Computed values

| Formula | Space group | Case | Functional | Remark | Result | lab value |
|---|---|---|---|---|---|---|
| intermetallic HfTi4Re3Cd2 | P4mm, #99 | - | r2SCAN+rVV10 | the magnetic order is undecided | largest atom-resolved magnetic moment 0.46 μB; μ_0M 0.09 T; magnitude of the spin polarization at the Fermi level 23 %; energetic preference for ferromagnetism over the lowest-lying alternative ordering 0.2 meV per magnetic atom | - |
| In3(PO4)2 | I-43d, #220 | - | r2SCAN | - | incompressibility 75 GPa | - |
| magnesium cobalt oxide Mg7Co2O9 | Cmmm, #65 | - | HSE06 | - | heat of formation -2.51 eV/atom | - |
| ZnIn2Se4 | Fd-3m | - | r2SCAN | - | calculated density 5.82 g/cm³; energy relative to competing phases 43 meV per atom; cohesive energy 3.05 eV/atom | ZnIn2Se4 (defect chalcopyrite, I-4): density = 5.44 g/cm³ |
| intermetallic Ti3Mo2Ru2 | R-3m, #166 | - | r2SCAN | - | shear modulus G 113 GPa; tensile modulus 289 GPa | - |
| calcium vanadium oxide Ca5V3O13 | P6_3/m, #176 | - | r2SCAN+U | - | heat of formation -2.96 eV/atom | - |
| intermetallic NiIn3 | Pnma, #62 | - | r2SCAN | - | calculated density 8.38 g/cm³; energy relative to competing phases 51 meV per atom; cohesive energy 3.06 eV/atom; Fermi-level density of states 0.34 per eV per atom | - |
| Ca2BiSbO6 | R3 | - | r2SCAN | - | stabilisation energy of the self-trapped hole relative to the delocalised hole 0.75 eV; self-trapped hole level depth 1.68 eV | - |
| magnesium zinc beryllium telluride Mg2ZnBeTe4 | Pmn2_1, #31 | carriers: holes | HSE06 with spin-orbit coupling where it matters, at 300 K | - | HSE06 hole DOS mass 0.60 m_0 | - |
| thoreaulite (SnTa2O6) | - | - | a learned potential, on slabs that it relaxed and DFT didn't | - | average surface energy of the equilibrium crystal shape from slabs relaxed with a machine-learned potential rather than DFT 0.91 J m-2; percentage area of the dominant form in the equilibrium habit, from slabs optimised with a machine-learned interatomic potential and not DFT 37 %; Wulff shape flatness (MLIP-relaxed slabs, no DFT relaxation) 1.51; elongation of the Wulff polyhedron based on surface slabs relaxed by a machine-learned force field instead of DFT 1.1; Wulff particle sphericity Ψ (surface slabs relaxed by a machine-learning force field, not DFT) 0.89 | - |
| aluminum chromium oxide Al3CrO6 | R3, #146 | - | r2SCAN | - | magnetic moment 0.00 Bohr magnetons per atom | - |
| strontium scandium hafnium nitride SrSc6Hf7N14 | R-3, #148 | - | r2SCAN | - | shear modulus G 172 GPa; tensile modulus 412 GPa | - |
| cesium sodium titanium oxide Cs3Na2Ti8O18 | Cm, #8 | - | r2SCAN | with most of the surface rearranged | elongation of the Wulff shape 1.1; flatness of the Wulff construction 2.51; largest {hkl} Wulff area fraction 53 %; area-weighted mean surface energy from the Wulff construction 0.38 J m-2; nanoparticle formation energy (size 5 nm) -2.931 eV/atom; sphericity Ψ of the equilibrium particle shape 0.74 | - |
| intermetallic Ta3VNi2 (001) | Fmm2, #42 | - | r2SCAN | - | E_surf 2.73 J m-2 | - |
| MgBeF4 | Cmcm | - | PBEsol | - | magnetic moment 0.00 Bohr magnetons per atom | - |
| zirconium niobium oxide ZrNb2O7 | C2/c, #15 | H in an interstitial position | derived from HSE06, and from the study of a defect (r2SCAN, against HSE06's band edges, with one trapped carrier's self-interaction removed), and from the study of a defect (r2SCAN, against HSE06's band edges) | - | formation energy of H⁺ with the Fermi level at the H donor level 1.22 eV | - |